DFT results

## InAl₃P₃As (space group Pmm2, #25), under biaxial strain of +1.5% in the (001) plane
TM results
elastic strain energy: 3.280 meV per atom
average of the two in-plane principal stresses (tension taken as positive): 1.599 GPa

## BaZnCd₃ (space group I4mm, #107)
r2SCAN+SOC results
atomic volume: 26.6 A^3/atom

## wurtzite cadmium monoxide (space group P6₃mc, #186)
r²SCAN results
energy relative to zinc blende: -14.45 meV per atom

## HfSn₃S₅Se₃ (space group R3m, #160)
r²SCAN results
conduction-band effective mass: 0.40 m0

## Cs₂Ga₂As₂O (space group C2/m, #12)
r²SCAN results
lowest q = 0 optical phonon frequency ν_opt (minus sign if imaginary): 49.42 1/cm

## Cd₄S₃Se (space group R3m, #160)
MN15 results
calculated energy gap: 2.86 eV

## BaSrTa2N2O4 (space group I4mm)
r2SCAN+D3(BJ)-ATM results
harmonic mean of the directional hole effective masses: 0.515 m0
Γ-point frequency of the computational cell's topmost phonon branch: 943.0 1/cm

## CdIn₄P₄S (space group R3m, #160)
r²SCAN results
atomic volume: 25.7 A^3/atom

## SnSb2Te4 (space group R-3m), +2.4% biaxial strain in the (0001) plane
HISS results
calculated minimum direct band gap: 0.516 eV

## AgGaSnO₄ (space group I-4, #82), using the AgScSnO₄ cell parameters
r²SCAN results
⟨dNN⟩: 1.964 Å
mean distance between the gallium site and the 4 closest atoms: 1.862 Å

## GaHCl (space group I4/mmm, #139)
r²SCAN results
density: 2.272 g cm⁻³
a-axis lattice constant: 4.209 Å
mean distance between the gallium site and the 5 closest atoms: 2.933 Å

## zinc hexafluorostannate (space group R-3, #148)
DSH results
calculated energy gap: 10.23 eV

## Ga₃InNAs₃ (space group Amm2, #38)
HSE06 results
calculated energy gap: 0.00 eV

## Zr₂Rh₂BiSb (space group P-4m2, #115)
B1WC results
remark: doubtful: it includes the strain energy of another functional's geometry
energy relative to the composition-weighted average of ZrRhSb and ZrRhBi in their F-43m forms: 2.077 meV per atom

## Ta8CuRuRh2 (space group I4/mmm), on the lattice of Zr8CuRuRh2
PBEsol results
density of electronic states g(E) within roughly 0.4 eV on either side of the Fermi level: 1.151 states/eV per atom

## Cs2SI2Cl2Br2 (space group Fmmm)
PET-MAD-S 1.6 (machine-learned potential) results
Voigt–Reuss–Hill shear modulus: 8.81 GPa
aggregate Young's modulus Y (VRH): 22.16 GPa
Γ-point frequency of the computational cell's topmost phonon branch: 275.7 1/cm
polycrystalline Poisson's ratio ν (Hill average): 0.257
polycrystalline longitudinal sound velocity: 2.575 km s⁻¹
polycrystalline transverse sound velocity: 1.472 km s⁻¹